Computed values

With r2SCAN meta-GGA, we obtain for In$_2$Ga (space group C2/m, No. 12) a distance to the convex hull of 82 meV/atom.